Calculated properties

At the rev-vdW-DF2 level, CH2CHO/Mo(321) shows a d_min(C–Mo), adsorbate C to surface Mo of 2.27 angstrom, a d_min(O–Mo), adsorbate O to surface Mo of 2.12 angstrom, a maximum C-H bond length within the adsorbate of 1.13 angstrom, a C–C bond length in the adsorbate of 1.46 angstrom and a d_C–O of the adsorbed species of 1.40 angstrom.